[ωB97M-V without VV10//ωB97X-D3(BJ)] gaseous Co(CO)2(NO)(thf), name: dicarbonyl(nitrosyl)(tetrahydrofuran)cobalt (remark: not checked against measurements; spin-contaminated): α_iso (static, electronic) = 18.8 Å³
[ωB97M-V without VV10//ωB97X-D3(BJ)] gaseous WCl5(NiPr2), name: pentachloro(diisopropylamido)tungsten (remark: not checked against measurements): α_iso (static, electronic) = 31.5 Å³
[ωB97M-V without VV10//ωB97X-D3(BJ)] gaseous BCl2(NC4H8), name: dichloro(pyrrolidino)borane (remark: not checked against measurements): α_iso (static, electronic) = 14.3 Å³
[ωB97M-V without VV10//ωB97X-D3(BJ)] gaseous WCl5(NHtBu), name: (tert-butylamido)pentachlorotungsten (remark: not checked against measurements): α_iso (static, electronic) = 27.9 Å³